Calculated properties

Within GGA-PBEsol, tetragonal Ti₄Rh₅Al(101) (P4/mmm, #123) (8.6 Å thick film) is found to have a surface energy γ of 2.6 J/m2.

Within HSE12, a freestanding sheet of rhombohedral Ti₃VTe₈ (R3̄m, #166) (thickness 1 layer) (remark: doubtful) is found to have an electron work function of 5.2 eV.

A neutral boron self-interstitial in rhombohedral CsZn₂BO₃Cl₂ (R32, #155) (relative to the pure elements, supercell of 36 atoms) was studied in PBEsol+D3 (remark: doubtful: it includes the strain energy of another functional's geometry), where its defect formation energy equals 3.2 eV.

hexagonal YNi₃Si₂ (P6₃/mmc, #194) was studied in GGA-PBEsol, where its DOS within ~0.4 eV of E_F equals 0.591 states/eV per atom.

NbVMn2 (P4/mmm) was studied in r²SCAN, where its frequency of the lowest Γ-point optical mode (negative values denote imaginary frequencies) equals 149.1 cm⁻¹.

Within vdW-DF3-opt1, rhombohedral Ag₃Cu₂ (R3̄m, #166) is found to have a calculated energy gap of 0.0 eV.

Within HSE12s+SOC, cubic TiNi₂Sn(110) (Fm3̄m, #225) (8.5 Å thick film) (remark: doubtful) is found to have a DOS within ~0.2 eV of E_F of 0.550 states/eV per atom.

tetragonal MnPd₄ (I4/m, #87) was studied in r2SCAN+SOC (remark: not the ground state), where its DOS within ~0.2 eV of E_F equals 0.777 states/eV per atom, its maximum site-projected spin moment equals 4.207 μ_B and its max. abs. orbital moment on a single atom equals 0.022 μ_B.

Within HSE06, an arsenic-for-germanium substitution in tetragonal BaAuAl₂Ge (I4mm, #107) (1 out of 5) is found to have a DOS within ~0.4 eV of E_F of 0.260 states/eV per atom.

A manganese-for-zinc substitution (6-fold site) in hexagonal Zn₂Mo₃O₈ (P6₃mc, #186) (1 out of 4) was studied in r2SCAN+rVV10, where its total spin magnetic moment of the cell equals 5 μ_B and its maximum site-projected spin moment equals 4.243 μ_B.

Within r²SCAN, monoclinic InGa₃B₂As₆ (Pm, #6) is found to have a unit cell dimension a of 6.699 angstrom, a unit-cell parameter b of 3.857 angstrom and a unit-cell parameter c of 9.583 angstrom.

A zinc-for-silver substitution in tetragonal Mo₅Ag₂ (I4/mmm, #139) (dopant: Zn, 10%) was studied in rMS-RPBEl (remark: doubtful: the cells may differ in a second way, such as a distortion that only some of them made, so their differences needn't come from the stated change), where its DOS within ~0.4 eV of E_F equals 0.734 states/eV per atom.